{"compound": "methyl-terminated amorphous SiO2 with residual OH (2.8 Si-CH3 and 1.4 OH per nm²), a model of SiOCH", "system": "reaction [C4H12NSi]* + Ru(acac)2(CO)2 → [C4H12NSi]Ru(acac)2(CO)* + CO (Ru(acac)2(CO)2 = bis(acetylacetonato)dicarbonylruthenium) at a full inhibitor layer of bis(dimethylamino)dimethylsilane (bound by SiMe2(NMe2)2 + H* → SiC4H12N* + C2H7N; 0.7 per nm²), surface cell area 1.45 nm², p = 10 Pa", "method": "transition-state theory on optB88-vdW//r²SCAN+rVV10", "remark": "not checked against measurements; one patch of a glass that a learned potential made; the slab may have a lower form; with estimated vibrations", "log10 of the first-order rate constant for reaction of the adsorbed species, in s⁻¹, at 250 °C": -9.3}
{"compound": "amorphous Si3N4 with 4.3×10¹⁴ cm⁻² NH2 and 4.3×10¹⁴ cm⁻² NH", "system": "reaction ZrCp(NMe2)3 → ZrC11H23N3* (in which the surface's N-Si bond parts; ZrCp(NMe2)3 = (cyclopentadienyl)tris(dimethylamido)zirconium), surface cell area 1.16 nm², p = 10 Pa", "method": "transition-state theory on HSE06-D3(BJ)//r²SCAN+rVV10", "remark": "r2SCAN+rVV10 missed its lab check on sticking probabilities; its edge-sharing tetrahedra may be unusually reactive; one patch of a glass that a learned potential made; the slab has a lower form; with estimated vibrations", "log10 of the first-order rate constant for reaction of the adsorbed species, in s⁻¹, at 250 °C": -4.7}